Computed values

## a shorted capacitor of polar (Pca21) Hf0.5Zr0.5O2 (001) between Ta-ended TaN(111) electrodes, 8 cation planes thick, ordered alloy, rock-salt TaN strained to fit the film, abrupt single-domain model, polarization counted from cubic fluorite, with 1/2 N added for each outermost cation at its top interface, polarized away from the top interface
r²SCAN+rVV10 results
remark: not checked against measurements; an electrode reconstructed; an electrode reconstructed in the reference capacitor; includes any change in the interface's reconstruction
energy change from the stoichiometric interface (relative to N2 at 0 K, uncorrected): -4.17 eV per N added